| compound | system | functional | remark | result |
|---|---|---|---|---|
| AlP (F-43m) with Si on 6.25% of the P sites (1.5×10²¹ cm⁻³) | periodic array of neutral dopants, at the undoped r2SCAN lattice, no spin-orbit coupling | TASK on r2SCAN geometries | not checked against measurements; its carriers are neither clearly free nor bound | doping-induced conduction band edge shift (aligned at the host cores) 0.062 eV; unfolded weight at the conduction band edge E_c 99 %; CBM weight on Si 2.3 % |
| V-doped 2H-MoTe2 (P63/mmc, 12.5% of Mo sites substituted, 1.6×10²¹ cm⁻³) | layered bulk, neutral dopants in a periodic supercell, undoped r2SCAN+rVV10 lattice parameters, without SOC | LAK on r2SCAN+rVV10 geometries | not checked against measurements; its carriers are neither clearly free nor bound | doping-induced conduction band edge shift (aligned at the host cores) 0.053 eV; unfolded weight at the conduction band edge E_c 94 %; CBM weight on V 15 %; CBM spin splitting (minority − majority) 0.114 eV |
| crystalline silicon (Fd-3m) with 7.7×10²⁰ cm⁻³ of cadmium impurities occupying 1.56% of the lattice sites | neutral dopants in a periodic supercell, undoped r2SCAN lattice parameters, without SOC | HSE06 on r2SCAN geometries | not checked against measurements; its carriers are neither clearly free nor bound | doping-induced conduction band edge shift (aligned at the host cores) 0.070 eV; unfolded weight at the conduction band edge E_c 97 %; CBM weight on Cd 1.5 %; CBM spin splitting (minority − majority) 0.016 eV |